Simulation summary

Compound  Symmetry  Case  Theory  Remark  Result
Cs2HgF4  I4/mmm  -  r²SCAN, averaged at 300 K  -  average effective mass of holes 1.12 m₀
Ir3Si2Th  P6/mmm  (20-21) facet  r²SCAN+rVV10  -  surface energy γ 2.06 J/m^2
AsKNi  Pnma  -  r²SCAN  the magnetic order is undecided  site magnetic moment (max.) 0.19 μ_B; saturation magnetisation μ_0M_s 0.05 T; absolute value of the spin polarization at E_F 18 %; energy change from FM to the most stable non-FM ordering 0.0 meV per magnetic atom
PbPo(BO3)2  R-3  -  r²SCAN+rVV10  -  effective hole mass m_h* along the direction of largest mass 1.06 m₀; separation ΔE between the top valence band and the next lower band at the hole band edge 2.10 eV; minimum CB to CB+1 separation ΔE_min around the CBM 0.67 eV; closest approach in energy of the top valence band to the next lower band around the VBM 1.97 eV